Calculated properties

Formula  Space group  Method  Remark  Net magnetic moment [μB per atom]
GaAl4As5  P3m1  HSE06 hybrid DFT  -  0.00
SrClF3  P-6m2, #187  PBE0  -  0.00
GaSCl  Pbca, #61  HSE06 hybrid DFT  -  0.00
MgVO3  Cmcm, #63  r²SCAN+U  the magnetic order is undecided  0.00
Fe2CrVO6  R3, #146  r²SCAN+U  -  0.50
rock-salt dysprosium monosulfide  -  r2SCAN meta-GGA  4f moments left out  0.00
Bi2GeO5  Cmc21  HSE06 hybrid DFT  -  0.00
SiC (carborundum)  R-3, #148  r2SCAN meta-GGA  -  0.00
Mo3O7F2  Ama2, #40  r2SCAN meta-GGA  -  0.00
Pd2P3S  P21  r²SCAN+rVV10  -  0.00
Fe2CoBe  F-43m, #216  r2SCAN meta-GGA  -  1.59
NaSiB3  Pnma, #62  r2SCAN meta-GGA  -  0.00